wurtzite BP; PBEsol on HSE06 bands with spin–orbit coupling (remark: doubtful); basal-plane hole mobility at 300 K: 2109 cm² V⁻¹ s⁻¹; mobility of holes in the c direction at 300 K: 1661 cm² V⁻¹ s⁻¹; mean in-plane hole mobility at 300 K (plane of strain): 1885 cm² V⁻¹ s⁻¹; component of the hole mobility tensor normal to the strained plane at 300 K: 2109 cm² V⁻¹ s⁻¹ [experimental value: BP (F-43m): hole mobility = 70 cm²/(V s) (300 K); BP (adamantine, F-43m): hole mobility = 500 cm²/(V s) (300 K, Hall mobility); BP (sphalerite, F-43m): hole mobility = 70 cm²/(V s) (300 K, low-temperature form)]